Computed values

reaction OsOCl3(g) → OsOCl2(g) + Cl(g)
functional: r²SCAN-D4//ωB97X-D3(BJ)
remark: not checked against measurements
bond dissociation energy at 0 K: 2.88 eV

atomic F adsorbed on TiN(111), with a full layer of NH in the places of the next N, surface coverage 1.08 /nm²
functional: r²SCAN+rVV10
remark: an idealized termination; a bond of the surface opens
net Bader charge on the adsorbate: -0.68 e
work function change on adsorption: 0.55 eV
magnitude of the adsorbate's Hirshfeld spin moment: 0.00 μB